Computed values

Crystal  Space group  Theory  Result
monoclinic LiFe2OF5  Pc, No. 7  PBE+U  average volume per atom 11.4 Å3/atom
orthorhombic BaSrZr2O6  Amm2, No. 38  DFT-LDA  directionally averaged hole effective mass (harmonic mean) 1.267 m₀